DFT results

According to HSE06 on r2SCAN geometries, an In atom (bonded to 6 O; 3.43 Å from the defect) at an O vacancy (charge +2; the missing O was bonded to 3 In; nearest metals In at 2.2 Å, In at 2.2 Å, In at 2.7 Å, In at 3.4 Å and In at 3.6 Å) in In-Ga-Zn oxide (amorphous, 3:1:1 metal atomic ratio) (remark: such values missed their lab check, which had only other elements; a learned potential made the glass; includes a lasting rearrangement of the glass) has an indium-115 quadrupolar coupling C_Q of 177 MHz. According to r²SCAN, an In atom (bonded to 6 O; to 5 O without the defect; 3.93 Å from the defect) at interstitial H (charge -1; as H on metal; nearest metals Ga at 1.6 Å, In at 2.1 Å, In at 2.7 Å, Zn at 3.3 Å and In at 3.4 Å) in amorphous InGaZnO4 (a-InGaZnO4) (remark: such values missed their lab check, which had only other elements; a learned potential made the glass; usually not the lowest form at this charge; the sign means little, as η is near 1) has an indium-115 quadrupolar coupling C_Q of -230 MHz and an asymmetry parameter of the nuclear quadrupole interaction of 0.97. According to r2SCAN with semicore states, an In atom (bonded to 6 O at 2.14 to 2.30 Å) (the higher in coupling of 2 such) in amorphous In-Ga-Zn oxide (In:Ga:Zn = 4:1:1) (defect-free, quenched sample 4) (remark: such values missed their lab check, which had only other elements; a learned potential made the glass) has an indium-115 quadrupolar coupling C_Q of 115 MHz. According to r²SCAN, an In atom (with a share of the trapped electrons; neighbours O at 2.09, 2.11, 2.16 and 2.30 Å; nearest metal In at 2.80 Å; 2.07 Å from the defect) at an O vacancy holding one H (charge -1; as H on metal; the missing O was bonded to 2 In and 1 Zn; nearest metals In at 1.7 Å, In at 2.1 Å, Zn at 2.1 Å, In at 3.4 Å and In at 3.5 Å) in In-Ga-Zn oxide (amorphous, 4:2:3 metal atomic ratio) (remark: such values missed their lab check, which had only other elements; a learned potential made the glass; metals trap two of the electrons, and in HSE06 such forms are almost never as stable as charge +1) has an indium-115 quadrupolar coupling C_Q of -201 MHz and an asymmetry parameter of the nuclear quadrupole interaction of 0.54. At the HSE06 on r2SCAN geometries level, an In atom (bonded to 6 O at 2.12 to 2.44 Å) in amorphous In2O3 (a-In2O3) (defect-free, melt-quenched sample 3) (remark: such values missed their lab check, which had only other elements; a learned potential made the glass) shows an indium-115 quadrupolar coupling C_Q of 210 MHz. At the LAK on r2SCAN geometries level, an In atom (bonded to 6 O; to 5 O without the defect; 2.56 Å from the defect) at interstitial H (charge -1; as a hydroxyl; nearest metals In at 2.6 Å, Ga at 2.7 Å, In at 2.7 Å, In at 2.7 Å and In at 2.8 Å) in In-Ga-Zn oxide (amorphous, 10:1:1 metal atomic ratio) (remark: such values missed their lab check, which had only other elements; a learned potential made the glass; it may ionize in a larger cell; metals trap two of the electrons, and in HSE06 such forms are almost never as stable as charge +1) shows an indium-115 quadrupolar coupling C_Q of -169 MHz. At the r²SCAN level, an In atom (bonded to 5 O; 3.92 Å from the defect) at an O vacancy (charge +2; the missing O was bonded to 1 In and 2 Zn; nearest metals In at 2.3 Å, Zn at 2.6 Å, Zn at 2.9 Å, Zn at 2.9 Å and Zn at 3.1 Å) in In-Ga-Zn oxide (amorphous, 1:3:6 metal atomic ratio) (remark: such values missed their lab check, which had only other elements; a learned potential made the glass) shows an indium-115 quadrupolar coupling C_Q of 238 MHz and an asymmetry parameter of the nuclear quadrupole interaction of 0.33. According to HSE06 on r2SCAN geometries, an In atom (bonded to 6 O; 3.71 Å from the defect) at an O vacancy holding one H (charge -1; as H on metal; the missing O was bonded to 2 In and 2 Ga; nearest metals Ga at 2.0 Å, In at 2.2 Å, In at 2.4 Å, Ga at 2.5 Å and Ga at 3.3 Å) in a-InGaO (In:Ga = 3:1) (remark: such values missed their lab check, which had only other elements; a learned potential made the glass; it may ionize in a larger cell; metals trap two of the electrons, and in HSE06 such forms are almost never as stable as charge +1; includes a lasting rearrangement of the glass) has an indium-115 quadrupolar coupling C_Q of 181 MHz. At the HSE06 on r2SCAN geometries level, an In atom (bonded to 6 O; 3.51 Å from the defect) at interstitial H (charge +1; as a hydroxyl; nearest metals In at 2.5 Å, In at 2.7 Å, Zn at 2.8 Å, In at 2.9 Å and In at 3.0 Å) in amorphous In-Ga-Zn oxide (In:Ga:Zn = 5:1:3) (remark: such values missed their lab check, which had only other elements; a learned potential made the glass) shows an indium-115 quadrupolar coupling C_Q of -186 MHz. At the r2SCAN with semicore states level, an In atom (bonded to 6 O at 2.01 to 2.55 Å) in amorphous In-Ga oxide (In:Ga = 1:2) (defect-free, quenched sample 1) (remark: such values missed their lab check, which had only other elements; a learned potential made the glass) shows an indium-115 quadrupolar coupling C_Q of -265 MHz. At the r²SCAN level, an In atom (neighbours O at 2.10, 2.15, 2.19, 2.38 and 2.56 Å; H at 1.90 Å; nearest metal In at 3.02 Å; 1.9 Å from the defect) at interstitial H (charge -1; as H on metal; nearest metals In at 1.9 Å, In at 2.0 Å, Ga at 3.2 Å, Ga at 3.3 Å and In at 3.3 Å) in In-Ga-Zn oxide (amorphous, 2:1:1 metal atomic ratio) (remark: such values missed their lab check, which had only other elements; a learned potential made the glass; usually not the lowest form at this charge) shows an indium-115 quadrupolar coupling C_Q of -245 MHz and an asymmetry parameter of the nuclear quadrupole interaction of 0.50.